crystal  space group  experiment  functional  result
full-Heusler Co$_2$MnSi  -  ordered moment = 0.75 μB (Heusler, for Co), ordered moment = 3.57 μB (Heusler, for Mn)  LAK  spin moment per Co atom 1.14 μ_B; spin moment per Mn atom 3.20 μ_B
cobalt boride (CoB)  Pnma  -  HSEsol  spin moment per Co atom 0.00 μ_B
orthorhombic Co$_2$Si  -  -  DFT (PBE)  spin moment per Co atom 0.44 μ_B